1. AlAu₄Ti in Cmmm: DFT-r2SCAN crystallographic density Dx 14.42 g/cm3, nearest-neighbor distance averaged over all atoms 2.773 Å, unit-cell parameter a 4.810 Å, unit-cell parameter b 8.584 Å, c 4.811 Å, ⟨dNN⟩ (Au site, 14-fold coordination) 2.983 Å
2. PdRuAl₂ in Fm3̄m: DFT-r2SCAN crystallographic density Dx 8.022 g/cm3, nearest-neighbor distance averaged over all atoms 2.600 Å, unit-cell parameter a 6.004 Å, ⟨dNN⟩ (Al site, 8-fold coordination) 2.600 Å
3. NbTi₅ in P6/mmm: DFT-r2SCAN crystallographic density Dx 5.326 g/cm3, nearest-neighbor distance averaged over all atoms 2.712 Å, unit-cell parameter a 4.614 Å, c 5.618 Å, mean interatomic distance between titanium and its 11 nearest neighbouring atoms 2.900 Å, mean interatomic distance between niobium and its 11 nearest neighbouring atoms 2.968 Å
4. LaAcK₂O₄ in P2/m: DFT-r2SCAN crystallographic density Dx 5.446 g/cm3, nearest-neighbor distance averaged over all atoms 2.584 Å, unit-cell parameter a 6.560 Å, unit-cell parameter b 3.785 Å, c 6.614 Å, angle between the a and c axes of the conventional cell 109.3 deg
5. D022 NbAl3 in I4/mmm: DFT-r2SCAN crystallographic density Dx 4.579 g/cm3, nearest-neighbor distance averaged over all atoms 2.711 Å, mean interatomic distance between niobium and its 12 nearest neighbouring atoms 2.821 Å; vs lab value: NbAl3 (DO22, I4/mmm): density = 4.5 g/cm³ (approximate)
6. Hf₂SrBa₃Se₈ in C2: DFT-r2SCAN crystallographic density Dx 5.203 g/cm3, nearest-neighbor distance averaged over all atoms 2.700 Å, unit-cell parameter a 11.36 Å, unit-cell parameter b 8.069 Å, c 10.37 Å, angle between the a and c axes of the conventional cell 91.61 deg
7. SrBa₅S₂Se₄ in C2/m: DFT-r2SCAN crystallographic density Dx 4.617 g/cm3, nearest-neighbor distance averaged over all atoms 3.200 Å, unit-cell parameter a 7.990 Å, unit-cell parameter b 13.82 Å, c 7.987 Å, angle between the a and c axes of the conventional cell 109.7 deg
8. BaLiCuSi in R3m: DFT-r2SCAN crystallographic density Dx 4.412 g/cm3, nearest-neighbor distance averaged over all atoms 2.643 Å, unit-cell parameter a 4.307 Å, c 16.58 Å, ⟨dNN⟩ (Li site, 6-fold coordination) 2.564 Å
9. Mg2Cd3HgSe6 in P3m1: DFT-r2SCAN crystallographic density Dx 5.222 g/cm3, nearest-neighbor distance averaged over all atoms 2.618 Å, unit-cell parameter a 4.304 Å, c 21.02 Å, ⟨dNN⟩ (Se site, 4-fold coordination) 2.634 Å
10. In₂GaBAs₄ in P3m1: DFT-r2SCAN crystallographic density Dx 5.430 g/cm3, nearest-neighbor distance averaged over all atoms 2.389 Å, unit-cell parameter a 4.001 Å, c 13.45 Å, ⟨dNN⟩ (In site, 4-fold coordination) 2.572 Å
11. CdMg₃S₄ in P4̄3m, uniaxial [001] strain of -0.75%: DFT-r2SCAN crystallographic density Dx 2.803 g/cm3, nearest-neighbor distance averaged over all atoms 2.460 Å, shortest center-to-vertex distance in the Mg coordination polyhedron 2.448 Å, longest Mg bond length in the first coordination shell 2.448 Å, average lateral strain 0.312 %
12. YInSc₂N₄ in Cmmm: DFT-r2SCAN crystallographic density Dx 5.755 g/cm3, nearest-neighbor distance averaged over all atoms 2.315 Å, unit-cell parameter a 6.519 Å, unit-cell parameter b 9.379 Å, c 3.300 Å, ⟨dNN⟩ (Y site, 6-fold coordination) 2.334 Å
13. ZnCa₂O₂I₂ in C2/m: DFT-r2SCAN crystallographic density Dx 4.392 g/cm3, nearest-neighbor distance averaged over all atoms 2.360 Å, unit-cell parameter a 11.28 Å, unit-cell parameter b 4.033 Å, angle between the a and c axes of the conventional cell 121.3 deg, ⟨dNN⟩ (Ca site, 3-fold coordination) 2.304 Å
14. GaTa₃ in P4/mmm: DFT-r2SCAN crystallographic density Dx 14.87 g/cm3, nearest-neighbor distance averaged over all atoms 2.807 Å, unit-cell parameter a 3.377 Å, c 5.996 Å, ⟨dNN⟩ (Ga site, 14-fold coordination) 2.989 Å
15. Ga₄P₃As in P4̄3m: DFT-r2SCAN crystallographic density Dx 4.452 g/cm3, nearest-neighbor distance averaged over all atoms 2.376 Å, unit-cell parameter a 5.503 Å, ⟨dNN⟩ (As site, 4-fold coordination) 2.424 Å
16. cubic perovskite BaNbO3 in Pm-3m: DFT-PBEsol crystallographic density Dx 6.843 g/cm3, nearest-neighbor distance averaged over all atoms 2.205 Å, unit-cell parameter a 4.072 Å, ⟨dNN⟩ (Nb site, 6-fold coordination) 2.036 Å; vs lab value: a = 4.093 Å (perovskite, second of two samples, powder diffraction)